Computed values

## CuSeO4·H2O in P-1, no. 2
r²SCAN shifted to the HSE06 gap results
589 nm refractive index for polarization 52° off the c-axis: 1.69
principal refractive index at 589 nm (31° from a): 1.75
589 nm refractive index for polarization 41° off the c-axis: 1.81

## O8Se3Zn2 in C2/c, no. 15
r²SCAN shifted to the HSE06 gap results
principal refractive index at 589 nm (50° from a): 1.84
refractive index at 589 nm for light polarized along b: 1.86
589 nm refractive index for polarization 38° off the c-axis: 2.03